gas-phase protolysis Ru(Me-amd)2(CO)2 + HI → Ru(Me-amd)I(CO)2 + HMe-amd, HMe-amd: N,N'-dimethylacetamidine, Me-amd: N,N'-dimethylacetamidinate by transition-state theory with Eckart tunneling on PBE0-D3(BJ)//ωB97X-D3(BJ) (remark: the same calculation in ωB97M-V missed its lab check on rates; overstated, as the saddle lies below the reactants; the pair may be trapped as a complex) => log10 k<sub>HPL</sub> at 100 °C (k in cm³/molecule/s) -9.6, log10 k<sub>HPL</sub> at 200 °C (k in cm³/molecule/s) -9.8, log10 k<sub>HPL</sub> at 300 °C (k in cm³/molecule/s) -10.3, log10 k<sub>HPL</sub> at 400 °C (k in cm³/molecule/s) -10.8